First-principles data

[r²SCAN] trigonal Hg5ZnSe5Te (P3), +2% biaxial strain in the (0001) plane: lattice strain Δd/d_0 of the (0001) planes = -1.565 %
[r²SCAN] cubic LuMn6Se8 (Fm-3m) (remark: not the ground state): second-order elastic constant C44 = 7.02 GPa, largest atomic spin magnetic moment = 4.471 μ_B, ν_H = 0.406, polycrystalline longitudinal sound velocity = 3.747 km s⁻¹, transverse sound velocity v_t of the polycrystalline aggregate = 1.494 km s⁻¹, elastic Debye temperature θ_D = 160.7 K
[PBEsol] rhombohedral Li2AgAsI6 (R-3), at 6 GPa: calculated direct band gap = 1.827 eV
[PET-OMat-S (machine-learned potential)] cubic MoRu12 (Im-3), +1.5% biaxial strain in the (001) plane: strain energy = 9.188 meV/atom, avg. in-plane stress (+ = tension) = 6.502 GPa